Computed values

compound, case, functional, remark, result
amorphous In-Ga oxide (In:Ga = 1:1), "O atom (bonded to 1 In and 2 Ga; 2.86 Å from the defect) at an O vacancy holding two H (charge 0; as two H on metals; the missing O was bonded to 1 In and 2 Ga; nearest metals Ga at 1.8 Å, In at 2.1 Å, Ga at 2.9 Å, Ga at 3.0 Å and Ga at 3.3 Å)", LAK on r²SCAN geometries, such values missed their lab check; a learned potential made the glass; includes a lasting rearrangement of the glass, ¹⁷O NMR quadrupolar coupling parameter C_Q 5.22 MHz
a-In–Ga–Zn–O with cation ratio In:Ga:Zn = 2:1:3, "O atom (bonded to 3 In and 1 Ga; to 2 In and 1 Ga without the defect; 2.64 Å from the defect) at an O vacancy (charge 0; the missing O was bonded to 1 In, 1 Ga and 2 Zn; nearest metals Zn at 1.7 Å, In at 1.7 Å, Ga at 2.0 Å, Zn at 2.4 Å and Zn at 3.5 Å)", r2SCAN meta-GGA, such values missed their lab check; a learned potential made the glass; it may ionize in a larger cell; includes a lasting rearrangement of the glass, ¹⁷O NMR quadrupolar coupling parameter C_Q 3.07 MHz; quadrupolar asymmetry 0.20
"indium zinc oxide (amorphous, 1 In per 3 Zn)", "O atom (bonded to 4 Zn; 3.07 Å from the defect) at an O vacancy (charge 0; the missing O was bonded to 2 In and 1 Zn; nearest metals Zn at 1.6 Å, In at 1.9 Å, In at 2.3 Å, Zn at 2.7 Å and Zn at 3.1 Å)", LAK on r²SCAN geometries, such values missed their lab check; a learned potential made the glass; it may ionize in a larger cell, ¹⁷O NMR quadrupolar coupling parameter C_Q 2.65 MHz
"gallium zinc oxide (amorphous, 5 Ga per 1 Zn)", "O atom (bonded to 3 Ga and 1 Zn; to 3 Ga without the defect; 2.60 Å from the defect) at an O vacancy holding two H (charge +2; as one H on metal and a hydroxyl; the missing O was bonded to 2 Ga and 2 Zn; nearest metals Ga at 1.8 Å, Zn at 2.2 Å, Ga at 2.3 Å, Zn at 2.5 Å and Ga at 3.2 Å)", LAK on r²SCAN geometries, "such values missed their lab check; a learned potential made the glass; the sign means little, as η is near 1", ¹⁷O NMR quadrupolar coupling parameter C_Q -2.14 MHz
amorphous In-Zn oxide (In:Zn = 1:5), "O atom (bonded to 4 Zn; 3.19 Å from the defect) at interstitial H (charge -1; as H on metal; nearest metals Zn at 1.6 Å, Zn at 1.7 Å, Zn at 2.7 Å, Zn at 2.7 Å and Zn at 2.8 Å)", r2SCAN meta-GGA, "such values missed their lab check; a learned potential made the glass; usually not the lowest form at this charge; the sign means little, as η is near 1", ¹⁷O NMR quadrupolar coupling parameter C_Q -3.17 MHz; quadrupolar asymmetry 0.95
"indium gallium oxide (amorphous, 3 In per 1 Ga)", "O atom (bonded to 1 In and 2 Ga; 3.28 Å from the defect) at interstitial H (charge -1; as a hydroxyl; nearest metals In at 2.6 Å, In at 2.6 Å, In at 2.7 Å, Ga at 2.8 Å and Ga at 2.9 Å)", LAK on r²SCAN geometries, "such values missed their lab check; a learned potential made the glass; it may ionize in a larger cell; metals trap two of the electrons, and in HSE06 such forms are almost never as stable as charge +1", ¹⁷O NMR quadrupolar coupling parameter C_Q 5.24 MHz
amorphous In-Ga-Zn oxide (In:Ga:Zn = 2:1:1), "O atom (bonded to 2 In and 1 Ga at 1.83 to 2.21 Å), defect-free, quenched sample 5", r²SCAN with semicore states, such values missed their lab check; a learned potential made the glass, ¹⁷O NMR quadrupolar coupling parameter C_Q 5.10 MHz
low-density amorphous InGaZnO4 (5.24 g/cm³), "O atom (bonded to 2 In and 1 Ga at 1.81 to 2.18 Å), non-defective cell, melt-quench realization 4", r2SCAN meta-GGA, such values missed their lab check; a learned potential made the glass, ¹⁷O NMR quadrupolar coupling parameter C_Q 3.78 MHz; quadrupolar asymmetry 0.47
amorphous In-Ga-Zn oxide (In:Ga:Zn = 4:2:3), "O atom (bonded to 2 In and 1 Ga at 1.87 to 2.39 Å), defect-free, quenched sample 4", r²SCAN with semicore states, "such values missed their lab check; a learned potential made the glass; the sign means little, as η is near 1", ¹⁷O NMR quadrupolar coupling parameter C_Q 3.21 MHz
amorphous In-Ga-Zn oxide (In:Ga:Zn = 1:3:2), "O atom (bonded to 1 In and 2 Ga; 2.56 Å from the defect) at interstitial H (charge -1; as H on metal; nearest metals Zn at 1.6 Å, Ga at 2.2 Å, Zn at 2.7 Å, Ga at 2.9 Å and In at 3.0 Å)", r2SCAN meta-GGA, such values missed their lab check; a learned potential made the glass; usually not the lowest form at this charge, ¹⁷O NMR quadrupolar coupling parameter C_Q 5.22 MHz; quadrupolar asymmetry 0.69
a-In–Ga–Zn–O with cation ratio In:Ga:Zn = 4:1:1, "O atom (bonded to 3 In and 1 Zn at 2.11 to 2.42 Å), non-defective cell, melt-quench realization 4", HSE06 on r²SCAN geometries, such values missed their lab check; a learned potential made the glass, ¹⁷O NMR quadrupolar coupling parameter C_Q 4.85 MHz
a-In–Ga–Zn–O with cation ratio In:Ga:Zn = 5:1:6, "O atom (bonded to 2 In and 2 Zn; 3.14 Å from the defect) at an O vacancy (charge +2; the missing O was bonded to 2 In and 2 Zn; nearest metals Zn at 2.0 Å, Zn at 2.4 Å, In at 2.4 Å, In at 2.7 Å and Zn at 3.0 Å)", LAK on r²SCAN geometries, such values missed their lab check; a learned potential made the glass, ¹⁷O NMR quadrupolar coupling parameter C_Q -3.43 MHz